Simulation summary

compound & functional & remark & energy difference ΔE with respect to the I4/mcm phase [meV/atom] \\
\hline
cubic SrHfO$_3$ & DFT-PBE & - & 30.72 \\
rhombohedral perovskite LaAlO$_3$ & DFT (LDA) & doubtful: it includes the strain energy of another functional's geometry & 0.19 \\